Crystal, Symmetry, Case, Method, Remark, Result
tetragonal WMoCuAl5, "P4/mmm, no. 123", "Ge incorporated on the Al sublattice (next to 6 Al, 2 Cu, 2 Mo and 2 W), 10% Ge", DFT (PBEsol), -, DOS within ~0.4 eV of EF 0.248 states/eV per atom
RuCoAl4, R-3m, "neutral Al vacancy (10-fold site), 24-atom cell", DFT (PBEsol), -, DOS within ~0.4 eV of EF 0.508 states/eV per atom
rhombohedral CuBiO3, "R-3c, no. 167", -, DFT (PBE), -, DOS within ~0.4 eV of EF 0.629 states/eV per atom
monoclinic Hf2CN, "Pm, no. 6", -, r2SCAN meta-GGA, -, DOS within ~0.4 eV of EF 0.208 states/eV per atom
cubic Sr3In, "Fm-3m, no. 225", -, PBE+D3(BJ)+SOC, -, DOS within ~0.4 eV of EF 0.771 states/eV per atom
Hf8N5, P-4m2, "C substituting for N (site 3 of 4), 1 in 10", rev-vdW-DF2, -, DOS within ~0.4 eV of EF 0.436 states/eV per atom
orthorhombic ThAu, "Cmcm, no. 63", -, DFT-LDA, -, DOS within ~0.4 eV of EF 1.051 states/eV per atom
trigonal Ti2SnCN2, "P3m1, no. 156", "neutral N vacancy defect (next to 6 Ti), 24-atom cell", DFT (PBE), -, DOS within ~0.4 eV of EF 0.352 states/eV per atom
tetragonal Th2Zn, "I4/mcm, no. 140", "Cd incorporated on the Zn sublattice, 25% Cd", r2SCAN+D3(BJ)-ATM, -, DOS within ~0.4 eV of EF 1.025 states/eV per atom
cubic YTh3, "Pm-3m, no. 221", -, DFT (PBEsol), -, DOS within ~0.4 eV of EF 1.516 states/eV per atom; GH 36.94 GPa; modulus of elasticity (Hill average) 90.96 GPa; highest Γ-point phonon frequency of the simulation cell 137.8 cm^-1; polycrystalline longitudinal sound velocity 3.144 km s⁻¹
Ge3C, P3m1, "neutral Ge vacancy (site 6 of 6), 32-atom cell", DFT (PBE), doubtful: a label or description may not fit the structure that was computed, DOS within ~0.4 eV of EF 0.191 states/eV per atom
C54 TiSi2, "Fddd, no. 70", "Mn incorporated on the Ti sublattice, under -3% of biaxial strain in the (010) plane, 1 in 12", DFT (PBE), "doubtful: the average over energy may be far from the value at the Fermi level itself, and can even change the other way", DOS within ~0.4 eV of EF 0.346 states/eV per atom